First-principles data

C<sub>18</sub>H<sub>12</sub>Br<sub>4</sub> in P-1, biaxially strained by +2.4% in the (001) plane, cell otherwise fixed by HSE06+D3 → theoretical minimum direct band gap 2.250 eV